Computed values

Si2N2O [Cmc21], Al on Si's site next to B on Si's site, in its lowest form at each charge / HSE (remark: the supercell may bias an open shell's anisotropy; not checked against measurements) / shift of the defect formation energy on -1.5% hydrostatic volume change, q = +1, Fermi level pinned at the valence band maximum: -68 meV / shift of the defect formation energy on +1.5% hydrostatic volume change, q = +1, Fermi level pinned at the valence band maximum: 56 meV / ΔE_form (-2% biaxial strain, (001) plane, q = +1, E_F at VBM): -288 meV / change in defect formation energy at -1% strain under uniaxial stress along [100], charge state +1, Fermi level at the VBM: -54 meV / change in defect formation energy at +1% strain under uniaxial stress along [100], charge state +1, Fermi level at the VBM: 40 meV
3C-SiC, silver substituting for silicon (AgSi), ground-state structure at each charge state q / HSE (remark: not checked against measurements) / change in defect formation energy at -1.5% volumetric strain under hydrostatic deformation, charge state 0: 189 meV / change in defect formation energy at +1.5% volumetric strain under hydrostatic deformation, charge state 0: -185 meV / E_f(ε) − E_f(0) for charge state q = 0, biaxial strain ε = -2% in the (001) plane, most favorable orientation: 313 meV / E_f(ε) − E_f(0) for charge state q = 0, biaxial strain ε = +2% in the (001) plane, most favorable orientation: -345 meV / ΔE_form (-1% strain, uniaxial stress ∥ [110], q = 0, most stable orientation): 84 meV / ΔE_form (+1% strain, uniaxial stress ∥ [110], q = 0, most stable orientation): -90 meV
sapphire (Al2O3), gallium-hafnium pair (GaAl–HfAl), ground-state structure at each charge state q / HSE (remark: not checked against measurements) / shift of the defect formation energy on -1.5% hydrostatic volume change, q = -1, Fermi level pinned at the valence band maximum: 531 meV / shift of the defect formation energy on +1.5% hydrostatic volume change, q = -1, Fermi level pinned at the valence band maximum: -518 meV / ΔE_form (-2% biaxial strain, (001) plane, q = -1, E_F at VBM): 1221 meV / ΔE_form (+2% biaxial strain, (001) plane, q = -1, E_F at VBM): -1403 meV / change in defect formation energy at -1% strain under uniaxial stress along [100], charge state -1, Fermi level at the VBM: 209 meV / change in defect formation energy at +1% strain under uniaxial stress along [100], charge state -1, Fermi level at the VBM: -251 meV
beta-Ga2O3 [C2/m], Fe on Ga's site next to interstitial H, in its lowest form at each charge / HSE (remark: the supercell may bias an open shell's anisotropy; not checked against measurements) / shift of the defect formation energy on -1.5% hydrostatic volume change, q = +1, Fermi level pinned at the valence band maximum: 77 meV / shift of the defect formation energy on +1.5% hydrostatic volume change, q = +1, Fermi level pinned at the valence band maximum: -77 meV / ΔE_form (-2% biaxial strain, (001) plane, q = +1, E_F at VBM): 120 meV / ΔE_form (+2% biaxial strain, (001) plane, q = +1, E_F at VBM): -49 meV / change in defect formation energy at -1% strain under uniaxial stress along [100], charge state +1, Fermi level at the VBM: 21 meV / change in defect formation energy at +1% strain under uniaxial stress along [100], charge state +1, Fermi level at the VBM: -20 meV